Calculated properties

LAK on r²SCAN geometries gives an O atom (of a hydroxyl; neighbours Ga at 1.93 Å (which has 4 O), Zn at 2.03 Å (5 O); H at 0.968 Å; 0.97 Å from the defect) at interstitial H (charge -1; as a hydroxyl; nearest metals Ga at 2.4 Å, Zn at 2.5 Å, In at 3.1 Å, Ga at 3.4 Å and Zn at 3.6 Å) in amorphous InGaZnO₄ with a low mass density of 5.53 g cm⁻³ (remark: such values missed their lab check; a learned potential made the glass; metals trap two of the electrons, and in HSE06 such forms are almost never as stable as charge +1; includes a lasting rearrangement of the glass) a ¹⁷O QCC (C_Q) of -6.97 MHz and an asymmetry parameter η of the electric field gradient tensor of 0.50. r²SCAN+rVV10 predicts that the etch step (*O)3SiH + HF(g) → (*O)3SiF + H2(g) (HF replacing H) on α-cristobalite SiO2(101) with 4.9 Si-H per nm² (1.63 nm² cell) (remark: this method missed its lab check on barriers) has an energy barrier from the adsorbed reactants to the transition state of 1.48 eV, a relative TS energy (separated reactants = 0) of 1.13 eV and an activation energy of the reverse reaction starting from the adsorbed products of 2.70 eV.